Calculated properties

At the r²SCAN+U level, lithium manganese fluoride (Li₂MnF₄) (P4₁22, No. 91) shows a modulus of rigidity of 27 GPa and a modulus of elasticity in tension of 69 GPa.
At the r2SCAN meta-GGA level, lanthanum yttrium oxide (LaY₃O₆) (Ia3̄, No. 206) shows a modulus of rigidity of 59 GPa and a modulus of elasticity in tension of 156 GPa.
According to r²SCAN+rVV10, indium telluride (In₃Te₄) (R3̄m, No. 166) has a modulus of rigidity of 17 GPa and a modulus of elasticity in tension of 43 GPa.
According to DFT (PBEsol), Mo2Si (P6222) has a modulus of rigidity of 143 GPa and a modulus of elasticity in tension of 364 GPa.
According to r2SCAN meta-GGA, barium palladium oxide (Ba₂Pd₃O₈) (R3̄m, No. 166) has a modulus of rigidity of 32 GPa and a modulus of elasticity in tension of 88 GPa.
At the r2SCAN meta-GGA level, the Pa-Ru-Zn-Sn compound Pa₂Ru₄ZnSn (P4/mmm, No. 123) shows a modulus of rigidity of 38 GPa and a modulus of elasticity in tension of 107 GPa.
At the r2SCAN meta-GGA level, scandium aluminum oxide (ScAlO₃) (Pbcn, No. 60) shows a modulus of rigidity of 66 GPa and a modulus of elasticity in tension of 172 GPa. When ScAlO3 (perovskite, Pnma) is measured, the shear modulus is 140 GPa (isotropic aggregate value).
At the r2SCAN meta-GGA level, lutetium tantalum phosphide (LuTaP₂) (P6₃/mmc, No. 194) shows a modulus of rigidity of 88 GPa and a modulus of elasticity in tension of 218 GPa.